Simulation summary

With G0W0@ωB97X-D3(BJ)//ωB97X-D3(BJ), we obtain for gaseous In(C5Me5)Me2 (name: dimethyl(pentamethylcyclopentadienyl)indium) (remark: not checked against measurements) an EB of occupied level 20 (numbered from the HOMO, degenerate levels grouped) of 23.5 eV, an EB of occupied level 21 (numbered from the HOMO, degenerate levels grouped) of 24.0 eV and an EB of occupied level 22 (numbered from the HOMO, degenerate levels grouped) of 26.3 eV.

With PBEsol ΔSCF on r2SCAN+rVV10 geometries, we obtain for a C atom (in C2H5Al; bonded to 3 H and Al) of reacted AlMe3 (split into C2H5Al (on Ta), H (on Ta) and CH3 (on Ta)) on clean (110) surface of tantalum (adsorbed at a surface density of 0.81 × 10¹⁴ per cm²) (remark: its lab check passed, but had no case like this; other products may be lower; a charge-transfer final state, so the main line may lie higher) a C 1s core-level binding energy relative to EF (calibrated against one experimental peak) of 283.64 eV.